amorphous In-Ga-Zn oxide (In:Ga:Zn = 3:1:2), O atom (bonded to 1 In, 1 Ga and 1 Zn; to 1 In, 2 Ga and 1 Zn without the defect; 2.06 Å from the defect) at an O vacancy (charge +2; the missing O was bonded to 1 In, 1 Ga and 1 Zn; nearest metals Zn at 1.8 Å, Ga at 2.0 Å, In at 2.6 Å, In at 3.3 Å and In at 3.4 Å) by r2SCAN (remark: such values missed their lab check; a learned potential made the glass; the structure isn't a minimum in HSE06) → ¹⁷O QCC (C_Q) 6.39 MHz, EFG asymmetry parameter η 0.54
amorphous Ga-Zn oxide (Ga:Zn = 1:5), O atom (bonded to 1 Ga and 3 Zn at 1.88 to 2.01 Å), defect-free, quenched sample 7 by r2SCAN (remark: such values missed their lab check; a learned potential made the glass) → ¹⁷O QCC (C_Q) 1.43 MHz, EFG asymmetry parameter η 0.85
In-Zn-O in the amorphous phase (In:Zn at. ratio 1:5), O atom (bonded to 2 In and 1 Zn; 2.64 Å from the defect) at interstitial H (charge -1; as H on metal; nearest metals Zn at 1.7 Å, Zn at 1.7 Å, Zn at 2.6 Å, In at 2.6 Å and In at 3.3 Å) by HSE06 on r²SCAN geometries (remark: such values missed their lab check; a learned potential made the glass; usually not the lowest form at this charge; the sign means little, as η is near 1) → ¹⁷O QCC (C_Q) -5.03 MHz
amorphous In-Ga oxide (In:Ga = 1:1), O atom (bonded to 1 In and 2 Ga; 3.66 Å from the defect) at an O vacancy with one H 2.4 Å away (charge -1; as H on metal; the missing O was bonded to 1 In and 2 Ga; the metals nearest to the vacant site are Ga at 1.3 Å, In at 1.9 Å, Ga at 2.2 Å, Ga at 3.6 Å and In at 3.6 Å) by r2SCAN (remark: such values missed their lab check; a learned potential made the glass; metals trap two of the electrons, and in HSE06 such forms are almost never as stable as charge +1) → ¹⁷O QCC (C_Q) 4.46 MHz, EFG asymmetry parameter η 0.55